Simulation summary

Q: What does HISS give for tetragonal ZnHg4Se4Te in No. 119?
A: The calculated smallest direct gap is 0.349 eV and the hole mass (harmonic mean over directions) is 0.091 m_e.

Q: What does r2SCAN+D4 give for orthorhombic dicalcium silicate in No. 70?
A: The calculated smallest direct gap is 5.195 eV.